Computed values

Within r2SCAN, MnRh2As [Immm] is found to have an average interband dielectric loss factor ε″ over the 800–2500 nm band of 24. Within r2SCAN, VMoIr2 [P4/mmm] is found to have an average interband dielectric loss factor ε″ over the 800–2500 nm band of 29. HoMo3B7 [Pnma] was studied in r2SCAN, where its average interband dielectric loss factor ε″ over the 800–2500 nm band equals 36. Pd7ZnSb2As2 [I4/mmm] was studied in r2SCAN, where its average interband dielectric loss factor ε″ over the 800–2500 nm band equals 48. Within r2SCAN, V2ReRu [P4/mmm] is found to have an average interband dielectric loss factor ε″ over the 800–2500 nm band of 46. HfTa2Mo [Immm] was studied in r2SCAN, where its average interband dielectric loss factor ε″ over the 800–2500 nm band equals 32. Within r2SCAN, Y8CAs4S3 [R-3m] is found to have an average interband dielectric loss factor ε″ over the 800–2500 nm band of 3.7. Within r2SCAN, Mg2RhAu6 [C2/m] is found to have an average interband dielectric loss factor ε″ over the 800–2500 nm band of 33. Within r2SCAN, BaNiCuP2 [I-4m2] is found to have an average interband dielectric loss factor ε″ over the 800–2500 nm band of 18. Within r2SCAN+rVV10, Zr4PTe5 [C2/m] is found to have an average interband dielectric loss factor ε″ over the 800–2500 nm band of 12. PtCu4Au3 [I4/mmm] was studied in r2SCAN, where its average interband dielectric loss factor ε″ over the 800–2500 nm band equals 26. Y2MgIr [P4/mmm] was studied in r2SCAN, where its average interband dielectric loss factor ε″ over the 800–2500 nm band equals 28. Within r2SCAN, Y2Sc3Se6 [C2/m] is found to have an average interband dielectric loss factor ε″ over the 800–2500 nm band of 8.6. Within r2SCAN, CaLaRhPt [Amm2] is found to have an average interband dielectric loss factor ε″ over the 800–2500 nm band of 34. Zr5Sb [Cmmm] was studied in r2SCAN, where its average interband dielectric loss factor ε″ over the 800–2500 nm band equals 49. Within r2SCAN, LaRhPdSbAs [P4/nmm] is found to have an average interband dielectric loss factor ε″ over the 800–2500 nm band of 25.